Calculated properties

Ba2VO3H (space group Immm), at 12 GPa / HSE / lattice constant a 3.721 Å / lattice constant b 3.913 Å / lattice constant c 12.96 Å / density 6.592 g/cm³ / mean distance to the nearest neighbour 2.116 Å / shortest distance from V to its first shell of neighbours 1.861 Å
CH4N2Se (space group P4/nmm) / HSE06+D3 / lattice constant a 5.587 Å / lattice constant c 6.259 Å / density 2.091 g/cm³ / mean distance to the nearest neighbour 1.158 Å / shortest distance from N to its first shell of neighbours 1.029 Å / longest distance from N to its first shell of neighbours 1.182 Å
InGaSSe (space group Pmn21), +2% biaxial strain in the (001) plane / r²SCAN / lattice constant a 3.942 Å / lattice constant b 4.993 Å / lattice constant c 10.26 Å / density 4.862 g/cm³ / mean distance to the nearest neighbour 2.446 Å / shortest distance from S to its first shell of neighbours 2.403 Å
Mo4SSe3Te4 (space group Cm), at 6 GPa / r²SCAN+rVV10 / lattice constant a 26.41 Å / lattice constant b 3.340 Å / lattice constant c 5.776 Å / density 7.770 g/cm³ / mean distance to the nearest neighbour 2.540 Å / shortest distance from S to its first shell of neighbours 2.388 Å
ScTaCoSi2 (space group C2/m), -1% biaxial strain in the (010) plane / r²SCAN / lattice constant a 9.406 Å / lattice constant b 3.911 Å / lattice constant c 9.014 Å / density 7.795 g/cm³ / mean distance to the nearest neighbour 2.395 Å / shortest distance from Sc to its first shell of neighbours 2.622 Å
La2Pt3Ag3 (space group Amm2), +1.2% biaxial strain in the (001) plane / r²SCAN / lattice constant a 4.648 Å / lattice constant b 5.915 Å / lattice constant c 12.52 Å / density 11.45 g/cm³ / mean distance to the nearest neighbour 2.887 Å / shortest distance from Ag to its first shell of neighbours 2.833 Å
SrP6 (space group Fddd), at 2 GPa / GGA-PBEsol / lattice constant a 5.116 Å / lattice constant b 10.77 Å / lattice constant c 19.21 Å / density 3.431 g/cm³ / mean distance to the nearest neighbour 2.363 Å / shortest distance from Sr to its first shell of neighbours 2.971 Å
C10H8BrN3O2 (space group P21/m), +1% biaxial strain in the (001) plane / r²SCAN+D3(BJ) / lattice constant a 6.990 Å / lattice constant b 6.801 Å / lattice constant c 11.32 Å / density 1.812 g/cm³ / mean distance to the nearest neighbour 1.202 Å / shortest distance from N to its first shell of neighbours 1.235 Å